Calculated properties

second TS in the aqueous Al-N bond-breaking reaction between HBr and the Al(OH)<sub>2</sub>(H<sub>2</sub>O)-NHAl(OH)<sub>2</sub>(H<sub>2</sub>O) cluster model of AlN, 3 further explicit waters, etchant at 1 mol/L, its parts already together, a path on which the metal first binds the new group; at this point: Al-N breaks by ωB97M-V/SMD//B3LYP-D4 → Wiberg bond index of the Al–N bond to the leaving group 0.07, q<sub>IAO</sub>(central Al) 1.34 e, charge of the departing N atom in the intrinsic atomic orbital basis -1.08 e